Computed values

Task: estimate the r2SCAN+rVV10 result for a C atom (bonded to 3 H and S) of intact adsorbed MeSH on bare Rh(111) (coverage 1.01 per nm²) (remark: at best metastable, as a reacted form is lower).
Answer: bonded C–H distance 1.09 angstrom, bonded C–S distance 1.82 angstrom and height above the topmost non-hydrogen atom of the adsorbate-free surface 3.2 angstrom

Q: What does r2SCAN+rVV10 give for a C atom (bonded to H and 2 C) of intact adsorbed hexafluoroacetylacetone (enol) on (111)-oriented bixbyite In$_2$O$_3$ with a bare surface (at a coverage of 0.56/nm²)?
A: The bonded C–H distance is 1.08 angstrom, the shortest C–C bond length is 1.35 angstrom, the length of the longest carbon–carbon bond is 1.49 angstrom and the height above the topmost non-hydrogen atom of the adsorbate-free surface is 1.9 angstrom.

Q: What does r2SCAN+rVV10 give for a C atom (in C3H8O2Ti; bonded to H, O and 2 C) of the adsorbed product of the step (O)2Ti(OiPr)2* + H2O → (O)2Ti(OH)(OiPr)* + iPrOH (earlier: Ti(OiPr)4 binds at O-H and loses OiPr as iPrOH, then the grafted group loses OiPr as iPrOH to another O-H) on hydroxylated (001) surface of anatase TiO$_2$ with 4.7 terminal OH groups per nm² (at a coverage of 0.78/nm²) (remark: the real surface's full reconstruction is left out; the product may have lower forms)?
A: The bonded C–H distance is 1.10 angstrom, the bonded C–O distance is 1.43 angstrom, the C–C bond length is 1.52 angstrom and the height above the topmost non-hydrogen atom of the adsorbate-free surface is 2.9 angstrom.

Task: estimate the r2SCAN+rVV10 result for a C atom (bonded to 3 H and C; one of 2 alike) of intact adsorbed AlMe2(OiPr) on adsorbate-free W (110) facet (at a coverage of 0.88/nm²) (remark: at best metastable, as a reacted form is lower).
Answer: bonded C–H distance 1.09 angstrom, C–C bond length 1.51 angstrom and height above the topmost non-hydrogen atom of the adsorbate-free surface 3.8 angstrom

Q: What does r2SCAN+rVV10 give for a C atom (bonded to 3 H and In; one of 2 alike) of intact adsorbed InMe2(OiPr) on α-cristobalite SiO2(101) with 4.9 single silanols per nm² (coverage 0.61 per nm²) (remark: at best metastable, as a reacted form is lower)?
A: The bonded C–H distance is 1.09 angstrom, the bonded C–In distance is 2.14 angstrom and the height above the topmost non-hydrogen atom of the adsorbate-free surface is 1.2 angstrom.

Q: What does r2SCAN+rVV10 give for a C atom (in a molecule with no bond to the surface; bonded to 3 H and Si; one of 3 alike) of intact adsorbed SiMe3(NEt2) on hydroxyl-terminated α-Al$_2$O$_3$(0001) at a bridging OH coverage of 15.3 nm⁻² (at a coverage of 0.73/nm²)?
A: The bonded C–H distance is 1.09 angstrom, the bonded C–Si distance is 1.88 angstrom and the height above the topmost non-hydrogen atom of the adsorbate-free surface is 5.6 angstrom.

Q: What does r2SCAN+rVV10 give for a C atom (bonded to 3 H and Si; one of 6 alike) of intact adsorbed SiMe3(NHSiMe3) on clean InP(110) (at a coverage of 0.68/nm²)?
A: The bonded C–H distance is 1.09 angstrom, the bonded C–Si distance is 1.86 angstrom and the height above the topmost non-hydrogen atom of the adsorbate-free surface is 3.9 angstrom.

Q: What does r2SCAN+rVV10 give for a C atom (bonded to H and 2 C, and to 3 Co of the surface; one of 2 alike) of intact adsorbed Mo(C6H6)2 on adsorbate-free Co (0001) facet (at a coverage of 1.19/nm²) (remark: partly dissociated, with a bond stretched by over 18%)?
A: The bonded C–H distance is 1.10 angstrom, the shortest C–C bond length is 1.45 angstrom, the length of the longest carbon–carbon bond is 1.46 angstrom, the d$_{min}$(C_ads–Co_surf) is 2.28 angstrom, the longest C–Co bond length to the surface is 2.32 angstrom and the height above the topmost non-hydrogen atom of the adsorbate-free surface is 1.9 angstrom.

Task: estimate the r2SCAN+rVV10 result for a C atom (bonded to H, 2 C and Hf; one of 5 alike) of intact adsorbed HfCp(NMe2)3 on p(2×2) asymmetric-dimer reconstruction of clean Ge(100) (at a coverage of 0.78/nm²) (remark: partly dissociated, with a bond stretched by over 18%).
Answer: bonded C–H distance 1.08 angstrom, shortest C–C bond length 1.41 angstrom, length of the longest carbon–carbon bond 1.42 angstrom, bonded C–Hf distance 2.46 angstrom and height above the topmost non-hydrogen atom of the adsorbate-free surface 4.4 angstrom

Task: estimate the r2SCAN+rVV10 result for a C atom (in C4H9S; bonded to 3 H and C) of reacted BuSH (split into C4H9S (on Si) and H (on Si)) on bare NiSi(010), in the setting Pnma, whose b is the shortest axis (coverage 0.89 per nm²) (remark: the thin slab distorts; the surface is metastable, as it has a lower form; other products may be lower).
Answer: bonded C–H distance 1.09 angstrom, C–C bond length 1.52 angstrom and height above the topmost non-hydrogen atom of the adsorbate-free surface 4.5 angstrom

Q: What does r2SCAN+rVV10 give for a surface C atom (bonded to H and 3 C; 0.1 Å above the adsorbate-free surface's top heavy atom) beside reacted H2O (split into OH (on C) and H (on C)) on bare diamond(100), with symmetric dimers (2×1) (at a coverage of 0.99/nm²) (remark: other products may be lower)?
A: The bonded C–H distance is 1.09 angstrom, the shortest C–C bond length is 1.53 angstrom and the length of the longest carbon–carbon bond is 1.61 angstrom.

Task: estimate the r2SCAN+rVV10 result for a C atom (in C8H19N2OW; bonded to 3 H and C; one of 6 alike) of the adsorbed product of the step O-W(NtBu)2(NMe2)* + H2O → O-W(NtBu)2(OH)* + HNMe2 (earlier: W(NtBu)2(NMe2)2 binds at O-H and loses NMe2 as HNMe2) on surface-hydroxylated m-HfO$_2$(-111) (2.3 OH_t and 2.3 OH_br per nm²) (at a coverage of 0.76/nm²) (remark: the product may have lower forms).
Answer: bonded C–H distance 1.09 angstrom, C–C bond length 1.53 angstrom and height above the topmost non-hydrogen atom of the adsorbate-free surface 3.0 angstrom